Computed values

According to r2SCAN, Ti4Ni4In2SbAs [I-4] has a directionally averaged hole effective mass (harmonic mean) of 0.895 m₀.

At the LDA level, HgZn2Se3 [C2] shows a computed Eg of 0.52 eV.